Computed values

Calculations on a surface As atom (bonded to 3 In, and to Hf of the adsorbate; 0.2 Å below the adsorbate-free surface's top heavy atom) beside the adsorbed product of the step Hf(NMe2)4 → Hf(NMe2)3* + NMe2* on InAs(110) (clean surface) (at a coverage of 0.64/nm²) with r²SCAN+rVV10 (remark: the product may have lower forms) yield a shortest As–In bond length of 2.61 Å, a length of the longest arsenic–indium bond of 2.72 Å and an As–Hf bond length to the adsorbate of 2.73 Å.